Simulation summary

Formula	Space group	Functional	Result
CaIrSn	Pnma	r²SCAN	E_f -0.64 eV atom⁻¹
Li3Mn2PaSe6	C2/m	r²SCAN	electron m* (∥ b) 50 m_0
Zr3RhIr2Ga3	P-62m	r²SCAN	unscreened intraband plasma energy 3.45 eV; minimum unscreened ħω_p over polarizations 2.36 eV; lowest plasmon energy 17.13 eV; solar absorptance of an opaque sample 47 %; light transmittance τv of a 10 nm layer 17 %; width of the energy range where the principal components of Re ε differ in sign 0.00 eV
FePd3Au2	Cmmm	r²SCAN	cell volume per atom 15.5 Å³ per atom
Mg3Rh3Ga2	Immm	r²SCAN	unscreened intraband plasma energy 3.85 eV; minimum unscreened ħω_p over polarizations 3.39 eV; lowest plasmon energy 14.94 eV; localised surface plasmon Q factor (−ε1/ε2) for 633 nm light 0.17; solar absorptance of an opaque sample 42 %; light transmittance τv of a 10 nm layer 28 %
La2FeInO6	P21/c	r2SCAN+U	44 component of the elastic stiffness tensor in Voigt notation 88.0 GPa; 55 component of the elastic stiffness tensor in Voigt notation 74.1 GPa; 66 component of the elastic stiffness tensor in Voigt notation 69.2 GPa; 15 component of the elastic stiffness tensor in Voigt notation -0.9 GPa; 25 component of the elastic stiffness tensor in Voigt notation -5.9 GPa; 35 component of the elastic stiffness tensor in Voigt notation 7.9 GPa
ZrCuIn	P-62m	r²SCAN	interband contribution to ε2 at 0.5 eV 56; interband contribution to ε2 at 0.75 eV 40; interband contribution to ε2 at 1 eV 37; interband contribution to ε2 at 1.25 eV 37; interband contribution to ε2 at 1.5 eV 26; interband contribution to ε2 at 2 eV 21
Sc4InSnN2	P-6m2	r²SCAN	11 component of the elastic stiffness tensor in Voigt notation 224 GPa; 12 component of the elastic stiffness tensor in Voigt notation 64.7 GPa; 13 component of the elastic stiffness tensor in Voigt notation 53.1 GPa; 33 component of the elastic stiffness tensor in Voigt notation 227 GPa; 44 component of the elastic stiffness tensor in Voigt notation 72.2 GPa